Calculated properties

r²SCAN predicts that MgCu6Zn5 (P3m1) has an enthalpy of formation of -0.1 eV atom⁻¹.

r²SCAN predicts that Mg2Si5O12 (P2/c) has an enthalpy of formation of -3.0 eV atom⁻¹.

r2SCAN+rVV10 gives Hg3Bi2O6 (No. 167) an enthalpy of formation of -0.7 eV atom⁻¹.

r²SCAN gives SnEr2S5 (No. 44) an enthalpy of formation of -1.7 eV atom⁻¹.

r2SCAN+D4 predicts that GaVO4 (C2221) has an enthalpy of formation of -2.3 eV atom⁻¹.

vdW-DF3-opt2 predicts that Li6GeSbSe2 (No. 139) has an enthalpy of formation of -0.9 eV atom⁻¹.

r²SCAN predicts that Zn3Rh2 (No. 139) has an enthalpy of formation of -0.4 eV atom⁻¹.

r²SCAN gives Ga2RuLi4 (No. 166) an enthalpy of formation of -0.2 eV atom⁻¹.